Computed values

Al replacing Si at a Si dangling bond with two C and one N back bonds near the 4H-SiC(11-20)/nitrided SiO2 interface (0.7 Å on the 4H-SiC side of interface 2) was studied in DFT-r2SCAN (remark: one site in one model; not checked against measurements), where its passivation reaction energy (negative if exothermic) exchanging atoms with fcc Al and Si (Fermi level at mid-gap of 4H-SiC) equals -1.10 eV.